Computed values

Task: estimate the SCAN result for BeZn3Te3S [Cm] (remark: doubtful: it includes the strain energy of another functional's geometry).
Answer: ΔHf -0.57 eV per atom

Task: estimate the PET-OMAD-S (machine-learned potential) result for Pb3SSe3Zn [Amm2].
Answer: ΔHf -0.48 eV per atom

Task: estimate the DFT-HSE06 result for Ga2LaSc2 [I4/mmm].
Answer: ΔHf -0.59 eV per atom

Q: What does DFT-r2SCAN give for Ag4GaInLi2 [P4/mmm]?
A: The ΔHf is -0.21 eV per atom.

Task: estimate the MACE-MPA-0 (machine-learned potential) result for Ti2ZnZr [P4mm].
Answer: ΔHf -0.11 eV per atom

Q: What does MACE-MPA-0 (machine-learned potential) give for AuNiSn [P4/nmm]?
A: The ΔHf is -0.14 eV per atom.

Q: What does DFT-r2SCAN give for C2NbTi [Pmm2]?
A: The ΔHf is -0.26 eV per atom.

Q: What does DFT (LDA) give for Cu2MnSe4Si [I-42m]?
A: The ΔHf is -0.29 eV per atom.

Q: What does r2SCAN+D3(BJ)-ATM give for Cu2InTe4Y [P2/m]?
A: The ΔHf is -0.61 eV per atom.

Q: What does AM05 give for AsGaIn2Sb2 [P-4m2]?
A: The ΔHf is -0.13 eV per atom.

Q: What does rev-vdW-DF2 give for Hf2S2Se4Zr [C2/m]?
A: The ΔHf is -1.50 eV per atom.

Task: estimate the DFT-PBEsol result for Co2MgO6Sr3 [C2] (remark: not the ground state).
Answer: ΔHf -2.01 eV per atom